First-principles data

Li5Cl3Br2 in No. 166 was studied in LDA, where its calculated max. energy gap near E_F equals 5.138 eV and its calculated highest occupied to lowest unoccupied eigenvalue gap equals 5.138 eV. Sn2SSe(1 0 0) surface in No. 31 (film thickness 4.1 Å) was studied in HSE06, where its calculated smallest valence-to-conduction band gap at the same k-point equals 1.599 eV. Within PBEsol, a neutral Al vacancy (VAl) in MgZnAl4O8 in No. 216 (calculated in a cell of 28 atoms) is found to have a net spin magnetisation per cell of 3 Bohr magnetons and a largest atomic spin magnetic moment of 0.391 Bohr magnetons. A neutral In vacancy in InAl4N5 in R3m (40-atom cell) was studied in PBEsol (remark: doubtful: the moment doesn't fit the electron count, so bands are partly filled on this k-mesh), where its net spin magnetisation per cell equals 1.537 Bohr magnetons and its largest atomic spin magnetic moment equals 0.363 Bohr magnetons. Within PBE0@PBE, scheelite-type calcium wolframate is found to have a calculated electronic band gap of 6.68 eV. Cu3AgSO in No. 160 was studied in PBE, where its compression modulus equals 52 GPa. Within MS2, La2H5 in I41/amd is found to have a N(E) within ~0.4 eV of E_F of 0.169 states/eV per atom. A neutral native Zr interstitial (Zr_i) in hafnium zirconate in No. 115 (referenced to the elemental phases, 24 atoms per supercell, biaxial ε_∥ = -1% in (001)) was studied in rSCAN (remark: doubtful: it includes the strain energy of another functional's geometry), where its defect formation enthalpy ΔH_f equals 4.48 eV. θ-aluminum(III) oxide(1 0 0) surface in No. 12 (film thickness 11.6 Å) was studied in LDA, where its E_vac − E_CBM equals 2.56 eV. When Al2O3 (amorphous) is measured, the electron affinity is 3 eV. A neutral Rb vacancy (VRb) (next to 4 F and 2 H) in Rb3KH2F2 in No. 139 (calculated in a cell of 32 atoms) was studied in revPBE+D3(BJ) (remark: doubtful: the moment doesn't fit the electron count, so bands are partly filled on this k-mesh), where its net spin magnetisation per cell equals 0.790 Bohr magnetons and its largest atomic spin magnetic moment equals 0.173 Bohr magnetons. Neutral Zr on the Al site (ZrAl) in Zr4Al2CN in No. 164 (32-atom supercell, elemental reference states) was studied in PET-OMat-S (machine-learned potential), where its defect formation enthalpy ΔH_f equals 0.89 eV. rock-salt NaCl(1 1 0) surface in No. 225 (film thickness 10.0 Å) was studied in r2SCAN (remark: doubtful: it includes the strain energy of another functional's geometry), where its surface formation energy equals 0.39 J m-2. In experiments on NaCl (Fm-3m), the surface energy is 0.3 J/m² (experimental). LaEuVPO8 in No. 119 was studied in PET-OMat-S (machine-learned potential), where its compression modulus equals 96 GPa. Within PW91, Li2HCl in No. 166 is found to have an orientationally averaged effective hole mass (harmonic average) of 0.785 m₀. A (10-10)-oriented film of niobium(III) nitride (~8 Å thick, outermost Nb replaced by Ta) was studied in LDA, where its N(E) within ~0.2 eV of E_F equals 0.490 states/eV per atom. Within PET-OMAD-S (machine-learned potential), a neutral Ge vacancy (VGe) (site 4 of 7) in Ge7Si3 in No. 160 (germanium-rich, 30 atoms/cell) is found to have a defect formation enthalpy ΔH_f of 2.35 eV. Within r2SCAN, an As atom occupying a Si lattice site (AsSi) in LaCu2Si2 in No. 139 (1/10 substitution) is found to have a N(E) within ~0.4 eV of E_F of 0.231 states/eV per atom. Within LDA, a S atom occupying a N lattice site (SN) in H4NF in No. 186 (1/6 substitution) (remark: doubtful) is found to have a ΔE_sub of 5.05 eV. IrPd3 in No. 164 was studied in PBEsol, where its N(E) within ~0.2 eV of E_F equals 1.634 states/eV per atom and its mean carrier speed at the Fermi energy equals 2.532 10⁵ m/s. Fe2SnGe in No. 187 was studied in PBEsol, where its volume per atom equals 15.4 Å^3/atom. Within r2SCAN, a neutral Th vacancy (VTh) in thorium monosilicide in No. 194 (calculated in a cell of 32 atoms) is found to have an average outward displacement of the defect's nearest neighbors of 0.096 Å and a maximum displacement of a host atom from its unrelaxed position of 0.148 Å. Within HSE06@PBE, zinc-blende SiGe(1 1 0) surface (15.7 Å layer with hydrogen surface passivation) is found to have an ionisation energy of 4.74 eV. InGa3Al4P6As2 in No. 6 was studied in PBEsol, where its electron effective mass equals 0.30 m₀. Ba2ZrHfO6 in P4/mmm was studied in r2SCAN, where its electron effective mass equals 0.51 m₀.